Simulation summary

[a photodiode's simulation (drift-diffusion from r²SCAN and HSE06, with an input set by hand)] Mg1 O5 Sn2 (#36), wavelength: 266, thickness: 1000, diameter: 30, bias: 2, gap: HSE06, bands: semilocal, shift: 0.6 (remark: with an input set by hand): photodiode bandwidth = 4.73 GHz, quantum efficiency at 266 nm = 31 %, bandwidth-efficiency product = 1.48 GHz, saturation current density = 1410.3 A/cm²
[a photodiode's simulation (drift-diffusion, with HSE06's gap and AMSET on r²SCAN's bands)] Ga4As2S3 (Cmc21), wavelength: 266, thickness: 1200, diameter: 40, bias: 3, gap: HSE06, bands: semilocal: photodiode bandwidth = 21.99 GHz, quantum efficiency at 266 nm = 100 %, bandwidth-efficiency product = 21.99 GHz, saturation current density = 2068.7 A/cm²
[a photodiode's simulation (drift-diffusion, with HSE06's gap and AMSET on r²SCAN's bands)] sillenite-type Bi12SiO20, wavelength: 248, thickness: 2000, diameter: 50, bias: 3, gap: HSE06, bands: semilocal: photodiode bandwidth = 0.77 GHz, quantum efficiency at 248 nm = 100 %, bandwidth-efficiency product = 0.77 GHz, saturation current density = 148.0 A/cm²
[a photodiode's simulation (drift-diffusion, with HSE06's gap and AMSET on r²SCAN's bands)] Ca2 Ga1 In2 O8 Sc1 (#12): photodiode bandwidth = 7.67 GHz, bandwidth-efficiency product = 7.67 GHz, saturation current density = 659.7 A/cm², quantum efficiency at 193 nm = 100 %
[a photodiode's simulation (drift-diffusion, with HSE06's gap and AMSET on r²SCAN's bands)] ZrTaN3 (R-3), wavelength: 355, thickness: 2000, diameter: 80, bias: 5, gap: HSE06, bands: semilocal: photodiode bandwidth = 1.71 GHz, quantum efficiency at 355 nm = 100 %, bandwidth-efficiency product = 1.71 GHz, saturation current density = 1311.0 A/cm²
[a photodiode's simulation (drift-diffusion, with HSE06's gap and carriers and r²SCAN's spectrum)] Y6MgC3S4 (R-3m), wavelength: 850, thickness: 600, diameter: 5, bias: 1.2, gap: HSE06, bands: hse06: photodiode bandwidth = 32.91 GHz, quantum efficiency at 850 nm = 100 %, bandwidth-efficiency product = 32.82 GHz, saturation current density = 14292.0 A/cm²
[a photodiode's simulation (drift-diffusion from r²SCAN and HSE06, with an input set by hand)] β′-MoO3 (P21/c), wavelength: 355, thickness: 2000, diameter: 50, bias: 3, gap: HSE06, bands: semilocal, permittivity: 178 (remark: with an input set by hand): photodiode bandwidth = 1.35 GHz, quantum efficiency at 355 nm = 100 %, bandwidth-efficiency product = 1.35 GHz, saturation current density = 1240.4 A/cm²
[a photodiode's simulation (drift-diffusion, with HSE06's gap and AMSET on r²SCAN's bands)] Bi2 F2 O4 Zr1 (#139), wavelength: 248, thickness: 2000, diameter: 80, bias: 5, gap: HSE06, bands: semilocal: photodiode bandwidth = 1.74 GHz, quantum efficiency at 248 nm = 100 %, bandwidth-efficiency product = 1.74 GHz, saturation current density = 820.4 A/cm²
[a photodiode's simulation (drift-diffusion, with HSE06's gap and AMSET on r²SCAN's bands)] As1 Cd1 Ga1 S1 (#31), wavelength: 530, thickness: 600, diameter: 10, bias: 0.5, gap: HSE06, bands: semilocal: photodiode bandwidth = 76.37 GHz, quantum efficiency at 530 nm = 95 %, bandwidth-efficiency product = 72.90 GHz, saturation current density = 11006.9 A/cm²
[a photodiode's simulation (drift-diffusion, with G0W0's gap, HSE06's carriers and r²SCAN+rVV10's spectrum)] Ge8 S3 Tl4 (#166), wavelength: 850, thickness: 1500, diameter: 20, bias: 2, gap: G0W0, bands: hse06: photodiode bandwidth = 12.70 GHz, quantum efficiency at 850 nm = 98 %, bandwidth-efficiency product = 12.50 GHz, saturation current density = 1466.1 A/cm²
[a photodiode's simulation (drift-diffusion from r²SCAN and HSE06, with an input set by hand)] wurtzite ZnS (P63mc), wavelength: 355, thickness: 2000, diameter: 50, bias: 3, gap: HSE06, bands: semilocal, hole mobility: 280 (remark: for evenly absorbed light, since the calculation absorbs none): photodiode bandwidth = 12.18 GHz, saturation current density = 1435.3 A/cm²
[a photodiode's simulation (drift-diffusion, with HSE06's gap and carriers and r²SCAN's spectrum)] Mg5 Sb12 Sn6 Zn1 (#82): photodiode bandwidth = 21.13 GHz, bandwidth-efficiency product = 21.13 GHz, saturation current density = 974.4 A/cm², quantum efficiency at 850 nm = 100 %
[a photodiode's simulation (drift-diffusion, with HSE06's gap and AMSET on r²SCAN's bands)] Bi6 O24 Pa1 Sb1 Sr8 (#2), wavelength: 580, thickness: 600, diameter: 10, bias: 0.5, gap: HSE06, bands: semilocal: photodiode bandwidth = 10.40 GHz, quantum efficiency at 580 nm = 100 %, bandwidth-efficiency product = 10.39 GHz, saturation current density = 2578.1 A/cm²
[a photodiode's simulation (drift-diffusion, with HSE06's gap and AMSET on r²SCAN+U's bands)] CoAuO2 (P63/mmc), wavelength: 530, thickness: 600, diameter: 10, bias: 0.5, gap: HSE06, bands: semilocal: photodiode bandwidth = 36.23 GHz, quantum efficiency at 530 nm = 100 %, bandwidth-efficiency product = 36.23 GHz, saturation current density = 3167.7 A/cm²
[a photodiode's simulation (drift-diffusion, with HSE06's gap and AMSET on r²SCAN's bands)] Hf1 O1 S1 (#129), wavelength: 355, thickness: 2000, diameter: 80, bias: 5, gap: HSE06, bands: semilocal: photodiode bandwidth = 5.24 GHz, quantum efficiency at 355 nm = 100 %, bandwidth-efficiency product = 5.24 GHz, saturation current density = 647.8 A/cm²
[a photodiode's simulation (drift-diffusion, with G0W0's gap and AMSET on r²SCAN's bands)] In2 Mg1 Te4 (#82), wavelength: 430, thickness: 400, diameter: 20, bias: 0.8, gap: G0W0, bands: semilocal: photodiode bandwidth = 37.09 GHz, quantum efficiency at 430 nm = 100 %, bandwidth-efficiency product = 37.09 GHz, saturation current density = 6695.9 A/cm²